When orthorhombic Ag3Sb (space group Pmm2) is calculated with r²SCAN+rVV10, the DOS within ~0.2 eV of E_F is 0.268 states/eV per atom and the Fermi velocity averaged over the Fermi surface is 9.663 10⁵ m/s.

We ran DFT-PBEsol on a nanosheet of WNbS2Se2 (isotropic in-plane strain of -0.75%) (remark: doubtful) and found that its vacuum work function is 5.40 eV.

Measurements on unstrained SiC (α, wurtzite, P63mc) find an electron mass of 0.6 m_e. We ran GFN1-xTB (tight binding) on 27R-silicon carbide (-1% (0001) biaxial strain) and found that its effective mass of electrons is 0.56 m0.

We ran MACE-MPA-0 (machine-learned potential) on tetragonal Sr2SbNbO6 (space group I4/m) and found that its minimum optical phonon frequency ω_min at the Γ point (imaginary modes negative) is -121.3 cm⁻¹.

When SnCSi6 (space group R3m) (+1% biaxial strain in the (0001) plane) is calculated with DFT-PBE, the strain along the (0001) plane normal is -0.491 %.

When rhombohedral Pb2Pd2TaSc (space group R3m) is calculated with DFT-PBE, the effective mass of electrons is 0.75 m0.

We ran MEAM (force field) on B2 NiMn (space group Pm-3m) (-1.2% (110) biaxial strain) (remark: not the ground state) and found that its strain energy is 2.599 meV/atom and its average in-plane stress (tensile positive) is -3.057 GPa.

When LaNi2B2C (space group I4/mmm) is calculated with DFT-PBEsol (remark: doubtful), the DOS within ~0.2 eV of E_F is 0.368 states/eV per atom.

In the lab, Sn (β, I41/amd) shows a bulk modulus of 58.2 GPa (293 K). When hexagonal diamond tin is calculated with MACE-MPA-0 (machine-learned potential), the bulk modulus K is 39 GPa.

Measurements on Ti (P63/mmc) find a shear modulus of 44.8 GPa (polycrystal, 298 K) and a Young's modulus of 110 GPa (annealed). When Ti (space group Fm-3m) is calculated with RPBE, the DOS within ~0.2 eV of E_F is 1.765 states/eV per atom, the Fermi velocity averaged over the Fermi surface is 3.263 10⁵ m/s, the VRH shear modulus G is 37.81 GPa, the Young's modulus (Voigt–Reuss–Hill average) is 100.9 GPa, the stiffness matrix element C11 is 127.3 GPa and the stiffness matrix element C12 is 88.03 GPa.

We ran DFT-PBE on rhombohedral Hf2FeCuO6 (space group R3) and found that its formation energy per atom is -2.26 eV per atom.

We ran PBE+D3(BJ) on monoclinic In2SeS (space group Pm) (uniaxial [100] strain of -3%) and found that its atomic volume is 27.4 Å3/atom.